DFT results

Crystal	Symmetry	Method	Result
ScCrFeCoO6	R3, rhombohedral	PBEsol	elastic constant C44 103.8 GPa; highest zone-centre vibration of the computed cell 588.7 cm⁻¹; largest spin moment on one atom 3.634 μB; energy of mixing from Cr2FeCoO6 and Sc2FeCoO6 in the R3 structure -4.722 meV/atom
Sn3PbC2Ge2	R3m, rhombohedral	PET-MAD-S 1.6 (machine-learned potential)	elastic constant C44 7.20 GPa; highest zone-centre vibration of the computed cell 607.9 cm⁻¹